Simulation summary

Calculations on interstitial Li in diamond cubic Si (Fd-3m) (charge +1) with HSE yield a Li–Si interatomic distance (4 closest Si neighbours) of 2.43 angstrom, a harmonic lithium–silicon stretch constant for the 4 closest silicon atoms of 2.7 eV/Å², a lithium–silicon separation for the 5th to 10th closest neighbouring silicon atoms of 2.73 angstrom and a bond-stretching force constant k between Li and its 5th through 10th closest Si atoms of 0.9 eV/Å².